With PBE, we obtain for Pt4NaKSe3S3 [Cm, No. 8] ((001) in-plane biaxial strain of -0.8%) a lattice parameter a of 12.61 Å, a cell length b of 7.264 Å, a lattice parameter c of 7.623 Å, a density ρ of 6.776 g/cm³, a mean distance to the closest neighbouring atom of 2.513 Å and a shortest bond length from Na to its first coordination sphere of 3.047 Å.
With PBEsol, we obtain for MnNb4C2S4 [P2/m, No. 10] a lattice parameter a of 5.647 Å, a cell length b of 3.259 Å, a lattice parameter c of 8.495 Å, a density ρ of 6.302 g/cm³, a mean distance to the closest neighbouring atom of 2.239 Å and a lattice parameter β (conventional cell) of 102.7 deg.